Computed values

When butanal adsorbed on amorphous HfO2 with 6.7 OH per nm² (undissociated, 0.84 molecules/nm²) is calculated with r²SCAN+rVV10 (remark: one small patch, and a learned potential made the glass; a bond of the surface opens), the shortest O-Hf bond length between adsorbate and surface is 2.16 Å, the shortest C-O bond length between adsorbate and surface is 1.45 Å, the largest Δd(C-O) on adsorption is 0.187 Å, the largest Δd(C-H) on adsorption is -0.016 Å and the largest change in d(C–C) from the free to the adsorbed molecule is 0.015 Å.
When Si-terminated HfSi(210) (lattice constants b < c < a) with adsorbed H2O is calculated with rev-vdW-DF2, the minimum adsorbate–surface O–Hf distance is 2.31 Å and the adsorbate O–H bond length is 0.98 Å.